DFT results

- Cu4ZnGa2GeS8(102) surface in P-42m, No. 111: r2SCAN+rVV10 (remark: may be polar) γ_surf 0.73 J m⁻²
- BaPd3Si in Imma, No. 74: DFT-r2SCAN ΔHf -0.71 eV atom⁻¹
- Mg6MnO8 in Cmcm, (130) surface: DFT-r2SCAN γ_surf 1.50 J m⁻²
- Au2Ti6N5 in R-3m: DFT-r2SCAN compression modulus 224 GPa
- Na3RhAu2Sn3(21-30) surface in P-62m, No. 189: DFT-r2SCAN γ_surf 0.65 J m⁻²
- Ca2NBr in R-3m: DFT-r2SCAN ρ_calc 3.56 g/cm3, energy above the convex hull of competing phases -126 meV per atom, atomization energy per atom 4.22 eV atom⁻¹
- TiRuTe(110) surface in F-43m, No. 216: DFT-r2SCAN ionization potential 4.11 eV
- Sr3AlN3 in C2/m, No. 12: r2SCAN+rVV10 compression modulus 88 GPa
- La3YSi4O13 in P-1: DFT-r2SCAN magnetic moment 0.00 μ_B/atom
- Ca4ZrN4 in P-43m, No. 215: r2SCANh magnetic moment 0.00 μ_B/atom
- Pb4La2SnTe9(021) surface in C2/m, No. 12: r2SCAN+rVV10 γ_surf 0.32 J m⁻²
- MgGaGeN3 in P3m1, No. 156: DFT-r2SCAN ΔHf -0.64 eV atom⁻¹
- Zr3Sb4 in I-43d, No. 220: r2SCAN+rVV10 ΔHf -0.62 eV atom⁻¹
- Ti3AlN(011) surface in Cmcm, No. 63: DFT-r2SCAN γ_surf 2.16 J m⁻²
- IrGe in Pnma, No. 62: DFT-r2SCAN compression modulus 185 GPa
- Sc2Nb3Al2Si2 in Pnma, No. 62: DFT-r2SCAN magnetic moment 0.00 μ_B/atom
- FeRh2Cu in Fm-3m, No. 225: DFT-r2SCAN ρ_calc 10.41 g/cm3, energy above the convex hull of competing phases 53 meV per atom, atomization energy per atom 4.94 eV atom⁻¹, electronic DOS g(EF) 0.74 per eV per atom
- VW2Ga2B4 in Immm, No. 71: DFT-r2SCAN compression modulus 251 GPa
- Sb4As2Te2Se in P-3m1: r2SCAN+rVV10 ΔHf -0.08 eV atom⁻¹
- SrCaTiO4 in Pbcm, No. 57: DFT-HSE06 magnetic moment 0.00 μ_B/atom
- ZnHfTa2O8 in P-421m, No. 113: DFT-HSE06 (remark: without LO-TO splitting) highest optical phonon frequency at Γ 902 cm-1
- AgBi2Te4(0001) surface in P-3m1, No. 164: r2SCAN+rVV10 γ_surf 0.16 J m⁻²
- LaZn3N3 in P63/mmc, elements: metals: DFT-HSE06 ΔE for the lowest-energy site swap of two unlike atoms 1.06 eV
- ZrVC2 in P63/mmc: DFT-r2SCAN highest magnetic moment on any atom 0.50 Bohr magnetons, magnetisation μ0M 0.18 T, Fermi-level spin polarization magnitude 5 %, energy advantage of parallel spin alignment over the best alternative arrangement 15 meV per magnetic atom
- VFe3Co4 in R-3m, No. 166: DFT-r2SCAN shear modulus G 123 GPa, Young's modulus E 306 GPa
- Li2ZnSiTe4 in I-4, No. 82: r2SCAN+rVV10 magnetic moment 0.00 μ_B/atom
- SrCaMgTeO6 in Pc, No. 7: DFT-r2SCAN ρ_calc 5.15 g/cm3, energy above the convex hull of competing phases 14 meV per atom, atomization energy per atom 5.03 eV atom⁻¹
- Ni10Pd6B(110) surface in Im-3m, No. 229: DFT-r2SCAN γ_surf 1.89 J m⁻²
- Li3Mg2Be2Al3S10 in P21, No. 4: DFT-r2SCAN ρ_calc 2.10 g/cm3, energy above the convex hull of competing phases 42 meV per atom, atomization energy per atom 4.23 eV atom⁻¹
- MnCoNiGa in I-4m2, No. 119: DFT-r2SCAN shear modulus G 65 GPa, Young's modulus E 171 GPa
- AgMgInTe3 in C2221, No. 20: r2SCAN+rVV10 ρ_calc 5.22 g/cm3, energy above the convex hull of competing phases 8 meV per atom, atomization energy per atom 3.08 eV atom⁻¹
- Bi2WO6 in Aea2, No. 41: DFT-HSE06 theoretical smallest valence-to-conduction band separation at the same k-point 3.55 eV, theoretical band gap including spin-orbit coupling 3.52 eV, ρ_calc 9.11 g/cm3, energy above the convex hull of competing phases -37 meV per atom; vs expt.: Bi2WO6 (Pca21): density 9.5 g/cm³